Simulation summary

Within r²SCAN on HSE06 geometries, a pair made of interstitial lithium and gallium substituting for silicon in quartz (silicon dioxide) (P3221) (charge +1, spin 1/2, about C1 symmetry, nucleus: O with 1 Si at 1.61 Å, 1 Ga at 1.81 Å and 1 Li at 1.94 Å, 3.02 Å from the atom with the most spin) (remark: HSE06, which gave the structure, may spread the hole too far) is found to have a ¹⁷O nuclear quadrupole coupling e²Qq/h of -4.73 MHz and a net unpaired spin inside the atomic Voronoi polyhedron of 0.040 electrons.
Within r²SCAN on HSE06 geometries, chromium substituting for zirconium in m-zirconium oxide (charge -2, spin 2, about C1 symmetry, nucleus: O with 3 Zr at 2.06 to 2.18 Å, 2.8 Å from the atom with the most spin) (remark: in a test radical the isotropic part was over 25% off the all-electron value) is found to have an a_iso(¹⁷O) of -4.49 MHz and an A_dip(¹⁷O) (A∥ = A_iso + 2A_dip) of -0.90 MHz.
A Ga atom (bonded to 4 O at 1.82 to 1.88 Å) (the lower in coupling of 2 such) in amorphous Ga2O3 (defect-free, quenched sample 6) was studied in HSE06 on r²SCAN geometries (remark: such values missed their lab check; a learned potential made the glass; the sign means little, as η is near 1), where its ⁷¹Ga quadrupolar coupling constant C_Q equals -12.0 MHz.
Cleavage along a (10-10) plane doped with P at N sites in TaN (tantalum mononitride) (P-6m2) (WC-type lattice, P density 2.95 nm⁻² or 1 in 4 primitive plane cells, charge-neutral cell, cut between atomic layers 1.70 Å apart, exposing N on one side and Ta on the other) was studied in PBEsol on rescaled r²SCAN geometries (remark: not checked against measurements; may be of another magnetic state; the clean faces are a reconstruction, which may need heat to form), where its segregation energy per P atom from the bulk to the relaxed fracture surface (negative for an embrittler) equals -1.98 eV, its relative change in relaxed W_sep vs. the pure crystal equals -22.5 % and its relaxed work of separation W_sep (both surfaces combined) equals 3.25 J/m².
Within rev-vdW-DF2, the reaction HI* → H* + I* on Mo(110) precovered with 2.3 acac per nm² (1.75 nm² cell, acac: acetylacetonate) (remark: not checked against measurements; the layer rearranges into a higher form than its reference, and a lower one may exist; the layer has a lower arrangement that the search missed) is found to have a reaction energy with each species adsorbed separately of -2.65 eV.
Within BEEF-vdW on rev-vdW-DF2 geometries, an ordered monolayer of C6H6O (R-OH → RO* + ½ H2, R = phenyl) on pristine Cu(100) (4.51 × 10¹⁴ molecules/cm², 2 per cell) (remark: this kind of calculation missed its lab check; such changes were mostly too negative) is found to have a Φ_coated − Φ_uncoated of -0.14 eV.
a shorted capacitor of tetragonal (P4mm) PbTiO3 (001) on SrO-ended SrRuO3(001) and under Pt(001) (17 cation planes thick, ending in TiO2, cubic perovskite SrRuO3 and fcc Pt strained to fit the film, abrupt single-domain model, polarized away from the top interface, reached by spontaneous reversal from the opposite polarity, planes counted from the interface that the polarization points away from) was studied in r²SCAN+rVV10 (remark: not checked against measurements), where its PDOS of cation plane 7 at the Fermi level equals 7.9e-06 per eV per cation, its PDOS of cation plane 8 at the Fermi level equals 1.6e-05 per eV per cation, its PDOS of cation plane 9 at the Fermi level equals 0.00010 per eV per cation, its PDOS of cation plane 10 at the Fermi level equals 0.00014 per eV per cation, its PDOS of cation plane 11 at the Fermi level equals 0.0071 per eV per cation and its PDOS of cation plane 12 at the Fermi level equals 0.0010 per eV per cation.
anatase-type TiO2 doped with 1 Ti-site Bi and 1 O-site F per 16 formula units (Pm-symmetry configuration, lowest in energy of those found, stress σ = 0) was studied in DFT (PBEsol) (remark: not checked against measurements; functionals give different space groups), where its lowest Γ-point optical phonon frequency (48-atom cell, no LO-TO splitting) equals 55 cm-1 and its highest optic-mode wavenumber at the Brillouin-zone centre (cell of 48 atoms, LO–TO splitting omitted) equals 862 cm-1.
Rhodium substituting for zinc in ZnO (zinc(II) oxide) (charge +1, spin 1, about C3v symmetry, nucleus: Rh with 5 O at 2.04 to 2.08 Å, part of the defect and with the most spin) was studied in PBEsol on HSE06 geometries (remark: transition-metal guests' couplings missed their lab check; the orbital term is left out, and may be large), where its isotropic hyperfine constant a_iso of rhodium-103 equals 29.9 MHz and its anisotropic ¹⁰³Rh hyperfine constant b (A∥ = a + 2b) equals 22.3 MHz.
Hafnium substituting for aluminum in AlN (aluminium nitride) (charge 0, spin 1/2, about Cs symmetry, nucleus: N with 3 Al at 1.87 to 1.90 Å and 1 Hf at 2.10 Å, 2.1 Å from the atom with the most spin) was studied in r²SCAN on HSE06 geometries (remark: rough, as it's sensitive to the k-mesh; in a test radical the isotropic part was over 25% off the all-electron value), where its ¹⁴N Fermi contact hyperfine constant equals 6.54 MHz and its ¹⁴N dipolar HFCC A_dip (A∥ = A_iso + 2A_dip) equals 1.34 MHz.
The etch step (*Ge)SiCl3 + HF(g) + H2O(g) → *GeH + H2O(g) + SiCl3F(g) (HF breaking the last Si-Ge back bond, with H2O as the proton's relay) on Ge(111) with a single hydrogen atom chemisorbed on each first-layer germanium atom (A_cell = 1.25 nm²) was studied in rev-vdW-DF2//r²SCAN+rVV10 (remark: not checked against measurements), where its energy of co-adsorption of both molecules prior to reaction (exothermic negative) equals -0.76 eV, its E_rxn (non-interacting products minus non-interacting reactants) equals -0.65 eV, its ΔE_rxn from isolated reactants to adsorbed products (before desorption) equals -1.05 eV and its desorption energy E_des of both gas-phase products equals 0.40 eV.
A Cl atom (bonded to B) of intact adsorbed BCl3 on bare monoclinic-phase HfO2 (001) substrate (adsorption density 0.95 nm⁻²) was studied in PBEsol ΔSCF on r²SCAN+rVV10 geometries (remark: its lab check passed, but had no case like this; the surface is metastable, as it has a lower form; at best metastable, as a reacted form is lower; a bond of the surface opens), where its binding energy E_b of the chlorine 2p3/2 level with respect to the vacuum level of the surface without adsorbates (calibrated to one measured line) equals 204.95 eV.
Within LAK on r²SCAN geometries, an In atom (bonded to 5 O and 1 H; to 5 O without the defect; 1.98 Å from the defect) at an O vacancy holding one H (charge +1; as H on metal; the missing O was bonded to 4 In; nearest metals In at 2.3 Å, In at 2.4 Å, In at 2.5 Å, In at 2.6 Å and In at 3.5 Å) in non-crystalline In2O3 (remark: such values missed their lab check, which had only other elements; a learned potential made the glass) is found to have a ¹¹⁵In NQCC (C_Q) of -262 MHz.
Within ωB97X-D3(BJ), the post-reaction complex for the gas-phase ligand metathesis GaF3 + SiH(CH3)3 → GaHF2 + SiF(CH3)3 (spin-zero state) is found to have a r(Si–F) for the bond made in the reaction of 1.69 Å and a silicon-fluorine bond order from Mayer analysis for the bond that the reaction forms of 0.79.
Ag on Al's site in rhombohedral LaAlO3 (R-3c) was studied in r²SCAN with HSE06 band edges, where its highest stable charge q equals 2 e and its lower end of the stable charge-state range equals -2 e.
Within r²SCAN ΔSCF on r²SCAN+rVV10 geometries, a Ti atom (bonded to 4 I, and to 3 O of the surface) of intact adsorbed TiI4 on bare α-Al2O3(0001) (coverage 0.73 per nm²) (remark: not checked against measurements; partly dissociated, with a bond stretched by over 18%; at best metastable, as a reacted form is lower; less sure, as electrons probably drifted into a level that the hole pulls down; less sure for a transition metal in a compound) is found to have a core-level Ti 2p3/2 binding-energy shift (relative to Ti bonded to 4 I in gaseous titanium tetraiodide) of -0.70 eV and a final-state (screening) part of the Ti 2p3/2 shift (relative to Ti bonded to 4 I in gaseous titanium tetraiodide) of -1.29 eV.
One Ar atom in amorphous MgAl2O4 (at one cell's lowest site, centred 2.36 Å from the nearest atom of the undisturbed glass, closest contact Ar to Mg 2.55 Å, at rest) was studied in r²SCAN+rVV10 (remark: a learned potential made the glass; bonds of the glass change), where its harmonic vibrational frequency of the guest's highest mode with the glass atoms frozen equals 220 cm-1, its 2nd highest harmonic normal-mode frequency of the gas species with the glass network fixed equals 170 cm-1 and its 3rd highest harmonic frequency from the guest-only partial Hessian equals 120 cm-1.
Within r²SCAN molecular dynamics, one impact of a neutral 50 eV Ar atom on (0001) surface of β-Si3N4 bearing 6.0 NH2 and 6.0 NH per nm² (normal incidence, aimed 0.1 Å from the highest Si atom, on a line passing 0.52 Å from H 0.9 Å above the top and 0.98 Å from N at the top, slab at 0 K, depth measured below the host's highest atom, negative above it) (remark: one trajectory, not a mean) is found to have a change in potential energy ΔU at t = 0.8 fs of -0.01 eV, a change in potential energy ΔU at t = 5 fs of 0.04 eV, a change in potential energy ΔU at t = 9.2 fs of 0.75 eV, a change in potential energy ΔU at t = 13.4 fs of 4.57 eV, a change in potential energy ΔU at t = 17.9 fs of 8.24 eV and a change in potential energy ΔU at t = 23.2 fs of 11.91 eV.
A Zn atom (neighbours O at 1.87, 1.93 and 2.15 Å; H at 1.76 Å; nearest metal Zn at 2.58 Å; 1.76 Å from the defect) at an O vacancy holding one H (charge -1; as H on metal; the missing O was bonded to 4 Zn; nearest metals Zn at 1.9 Å, Zn at 1.9 Å, Zn at 2.0 Å, Zn at 2.5 Å and In at 3.0 Å) in amorphous In-Zn oxide (In:Zn = 1:5) was studied in LAK ΔSCF on r²SCAN geometries (remark: not checked against measurements; a learned potential made the glass; it may ionize in a larger cell; metals trap two of the electrons, and in HSE06 such forms are almost never as stable as charge +1; without the cell's charged background, about 0.2 eV higher per unit of positive charge), where its ΔBE(Zn 2p) relative to the Zn mean in the defect-free film equals 0.49 eV.
Within hybrid DFT (HSE06), O-site C with added H close to the a-HfO2/a-In3GaZn2O8 interface (depth in a-In3GaZn2O8 = 0.5 Å, relative to interface 1) (remark: one site in one model; the passivant doesn't stay bonded at the defect; this method missed its lab check) is found to have an isotropic Ga-69 hyperfine coupling constant of the atom with the largest spin density, charge state +4 of 1878.8 MHz.
Within DFT (r2SCAN), an O atom (bonded to 1 In and 2 Zn; 3.07 Å from the defect) at an O vacancy holding one H (charge -1; as H on metal; the missing O was bonded to 1 In and 2 Zn; nearest metals Zn at 1.7 Å, In at 1.9 Å, Zn at 2.0 Å, Zn at 3.1 Å and Zn at 3.4 Å) in amorphous InZnO_x (In/Zn = 1/1) (remark: such values missed their lab check; a learned potential made the glass; it may ionize in a larger cell; metals trap two of the electrons, and in HSE06 such forms are almost never as stable as charge +1) is found to have a nuclear quadrupole coupling constant C_Q of ¹⁷O of 4.82 MHz and a η (EFG) of 0.52.
The reaction Ta-O + CH3OH → Ta-OCH3 + H-O of one molecule with one Ta-O bond in amorphous Ta2O5 (mean over 3 typical bonds) was studied in r²SCAN on r²SCAN+rVV10 geometries (remark: the same calculation in r2SCAN+rVV10 missed its lab check on reaction energies; a learned potential made the glass; the search is unsure in glasses with a metal; at some sites the attacked bond doesn't fully break; at some sites it includes a lasting rearrangement of the glass), where its product-state energy with the free molecule plus empty glass as the zero of energy (negative = more stable) equals 1.67 eV.
Within DD-r²SCAN, Nb on Sn's site next to a vacancy of Sn in rutile SnO2 (P42/mnm) (in its lowest form at each charge) (remark: the supercell may bias an open shell's anisotropy; not checked against measurements) is found to have a rate of change of the formation energy with equibiaxial tensile strain in (001), charge -2, Fermi level at the top of the valence band of -200 meV/%, a strain derivative of the defect formation energy for uniaxial stress along [100] (tensile strain positive), charge state -2, E_F at the VBM, minimum over defect orientations of -49 meV/% and an upper limit over orientations of the formation energy vs. tensile strain slope, uniaxial stress along [100], charge -2, Fermi energy at the valence band edge of -31 meV/%.
gaseous HfCl2Br (name: bromodichlorohafnium) was studied in binary-encounter-Bethe (BEB) theory on G0W0 levels//ωB97X-D3(BJ) (remark: not checked against measurements), where its total electron impact ionisation cross-section at 8 eV equals 0.00264 Å², its total electron impact ionisation cross-section at 10 eV equals 0.261 Å², its total electron impact ionisation cross-section at 12 eV equals 0.626 Å², its total electron impact ionisation cross-section at 15 eV equals 3.00 Å², its total electron impact ionisation cross-section at 20 eV equals 7.00 Å² and its total electron impact ionisation cross-section at 30 eV equals 11.7 Å².